DFT results

PET-MAD-S 1.6 (machine-learned potential) run on rhombohedral ordered NaTa0.5Nb0.5O3 (R-3, no. 148), -1% uniaxial deformation along [0001] finished: V/N = 11.8 Å^3/atom